Relaxed structures from a DFT study of the reaction Si2Cl6* → SiCl2SiCl3* + Cl* on Co/Si-terminated CoSi(100) precovered with 6.8 Cl per nm²

They can include metastable forms and reference structures, such as a clean host or a free molecule. Learned potentials proposed many of the starting structures, and made any amorphous part.

A slab (Cl8Co48Si48), relaxed in rev-vdW-DF2 with the first 48 atoms held:
104
Lattice="12.4992 0 0 -3.1248 9.3744 0 0 0 27.5" pbc="T T F"
Co 0 2.219 6
Co 6.25 2.219 6
Co 3.125 5.344 6
Co 9.374 5.344 6
Co 0 8.469 6
Co 6.25 8.469 6
Si 0.983 0 6.055
Si 7.232 0 6.055
Si 4.107 3.125 6.055
Si 10.357 3.125 6.055
Si 0.983 6.25 6.055
Si 7.232 6.25 6.055
Si 4.687 0.58 6.874
Si 10.937 0.58 6.874
Co 2.468 1.562 6.929
Co 8.718 1.562 6.929
Si 1.562 3.704 6.874
Si 7.812 3.704 6.874
Co -0.657 4.687 6.929
Co 5.593 4.687 6.929
Si -1.562 6.829 6.874
Si 4.687 6.829 6.874
Co 2.468 7.812 6.929
Co 8.718 7.812 6.929
Co 4.687 2.468 8.21
Co 10.937 2.468 8.21
Co 1.562 5.593 8.21
Co 7.812 5.593 8.21
Co -1.562 8.718 8.21
Co 4.687 8.718 8.21
Si 0.58 1.562 8.264
Si 6.829 1.562 8.264
Si 3.704 4.687 8.264
Si 9.954 4.687 8.264
Si 0.58 7.812 8.264
Si 6.829 7.812 8.264
Co 5.344 0 9.138
Co 11.594 0 9.138
Si 3.125 0.983 9.084
Si 9.374 0.983 9.084
Co 2.219 3.125 9.138
Co 8.469 3.125 9.138
Si 0 4.107 9.084
Si 6.25 4.107 9.084
Co -0.906 6.25 9.138
Co 5.344 6.25 9.138
Si 3.125 7.232 9.084
Si 9.374 7.232 9.084
Co 0.028 2.222 10.416
Co 6.257 2.236 10.419
Co 3.153 5.342 10.423
Co 9.383 5.337 10.418
Co 0.019 8.486 10.411
Co 6.27 8.469 10.413
Si 0.988 0.002 10.486
Si 7.235 0.004 10.469
Si 4.107 3.118 10.509
Si 10.362 3.111 10.481
Si 0.989 6.244 10.469
Si 7.235 6.22 10.501
Si 4.692 0.561 11.323
Si 10.974 0.551 11.31
Co 8.745 1.52 11.327
Si 1.587 3.683 11.321
Si 7.818 3.678 11.339
Co -0.637 4.648 11.323
Si -1.55 6.798 11.303
Si 4.714 6.807 11.307
Co 2.483 7.777 11.316
Co 8.731 7.758 11.326
Co 2.47 1.548 11.386
Co 5.614 4.662 11.375
Co 4.716 8.735 12.541
Co 4.689 2.46 12.61
Co 10.995 2.484 12.571
Co 1.601 5.614 12.551
Co 7.834 5.597 12.632
Co -1.543 8.71 12.554
Si 6.828 7.796 12.746
Si 0.594 1.523 12.821
Si 6.81 1.575 12.767
Si 3.74 4.667 12.814
Si 9.939 4.656 12.765
Si 0.557 7.813 12.763
Co 8.507 3.026 13.417
Co -0.907 6.175 13.421
Co 2.25 9.302 13.409
Co 8.475 9.279 13.431
Si 9.524 0.886 13.537
Co 2.224 3.09 13.52
Si 0.09 4.04 13.521
Co 5.37 6.186 13.497
Si 3.238 7.144 13.513
Si 9.498 7.141 13.557
Si 3.258 0.892 13.703
Si 6.385 4.015 13.752
Cl 8.824 1.716 15.43
Cl -0.688 4.915 15.403
Cl 2.467 7.997 15.374
Cl 8.805 8.082 15.434
Cl 2.508 3.848 15.516
Cl 5.594 6.802 15.548
Cl 2.636 0.426 15.661
Cl 5.92 3.472 15.726
